formula  space group  functional  total magnetic moment per atom [μB per atom]
LaHf₂TaO₈  P2  DFT (r2SCAN)  0.00